| compound | system | functional | remark | energy of the transition state less that on the clean surface, both relative to the gas [eV] |
|---|---|---|---|---|
| surface reaction NH₃_ads → NH₂_ads + H_ads on Mo(110) with 1.7 × 10¹⁴ cm⁻² of preadsorbed (CH₃)₃CN | in-plane cell area 1.75 nm² | rev-vdW-DF2 | this method missed its lab check on clean surfaces' barriers; the clean surface's cell may differ in width | 0.01 |